DFT results

Task: estimate the DFT-PBEsol result for Y₃SnAs₄ (No. 221).
Answer: heat of formation -1.13 eV atom⁻¹

Q: What does PET-OMat-S (machine-learned potential) give for InGa2Se2 (R3m)?
A: The heat of formation is -0.34 eV atom⁻¹.

Q: What does r2SCAN+SOC give for Sc₃Si₂ (No. 127)?
A: The heat of formation is -0.79 eV atom⁻¹.

Task: estimate the DFT (r2SCAN) result for CdHg₂SeTe₂ (No. 119).
Answer: heat of formation -0.32 eV atom⁻¹

Task: estimate the r2SCAN+D3(BJ) result for LiGe₂H₃O₅ (No. 1) (remark: doubtful: it includes the strain energy of another functional's geometry).
Answer: heat of formation -1.30 eV atom⁻¹

Q: What does DFT-PBEsol give for InGaS2 (C2)?
A: The heat of formation is -0.50 eV atom⁻¹.

Task: estimate the hybrid DFT (HSE06) result for HgZnS2 (Cm).
Answer: heat of formation -0.60 eV atom⁻¹

Task: estimate the hybrid DFT (HSE06) result for Na₂VI₃F (No. 71).
Answer: heat of formation -1.67 eV atom⁻¹

Q: What does DFT (r2SCAN) give for YFe2SiP (I4mm)?
A: The heat of formation is -0.74 eV atom⁻¹.

Task: estimate the r2SCAN+rVV10 result for YNi₂P₂ (No. 164).
Answer: heat of formation -1.04 eV atom⁻¹

Task: estimate the PET-OMat-S (machine-learned potential) result for WPd3 (P63/mmc).
Answer: heat of formation 0.02 eV atom⁻¹

Q: What does optB88-vdW give for Ta₃NbAsP₃ (No. 8) (remark: doubtful: it includes the strain energy of another functional's geometry)?
A: The heat of formation is -0.82 eV atom⁻¹.

Task: estimate the PET-OMAD-S (machine-learned potential) result for HfTa₂W₃ (No. 35).
Answer: heat of formation 0.06 eV atom⁻¹

Q: What does SCAN give for Pd₃Al (No. 139) (remark: doubtful: it includes the strain energy of another functional's geometry)?
A: The heat of formation is -0.67 eV atom⁻¹.

Task: estimate the DFT (r2SCAN) result for FrK3Cl4 (Cmmm).
Answer: heat of formation -2.19 eV atom⁻¹

Task: estimate the OFR2 result for Ga₅P₂As₃ (No. 44).
Answer: heat of formation -0.42 eV atom⁻¹

Q: What does DFT (LDA) give for RuRhPt₄Al₆ (No. 139) (remark: doubtful: it includes the strain energy of another functional's geometry)?
A: The heat of formation is -0.95 eV atom⁻¹.

Task: estimate the hybrid DFT (HSE06) result for NbSi (No. 198) (remark: doubtful: it includes the strain energy of another functional's geometry).
Answer: heat of formation -0.56 eV atom⁻¹

Q: What does MACE-MPA-0 (machine-learned potential) give for MgZn₃O₄ (No. 63)?
A: The heat of formation is -1.85 eV atom⁻¹.

Task: estimate the hybrid DFT (HSE06) result for SrMg₆InGa (No. 99).
Answer: heat of formation -0.18 eV atom⁻¹

Task: estimate the hybrid DFT (HSE06) result for HfZrTi₂N₄ (No. 65) (remark: doubtful: it includes the strain energy of another functional's geometry).
Answer: heat of formation -1.76 eV atom⁻¹

Q: What does MACE-MPA-0 (machine-learned potential) give for LaNi₄In (No. 216)?
A: The heat of formation is -0.31 eV atom⁻¹.

Q: What does hybrid DFT (HSE06) give for ZrMo₂C (No. 194)?
A: The heat of formation is -0.05 eV atom⁻¹.

Task: estimate the optPBE-vdW result for Sr2RuGaN (P4/mmm).
Answer: heat of formation -0.48 eV atom⁻¹